Computed values

* beta-LiAl (Fd-3m), (110) surface, 6.7 Å film: r2SCAN+D3(BJ) (remark: doubtful: it includes the strain energy of another functional's geometry) specific surface energy 0.97 J m-2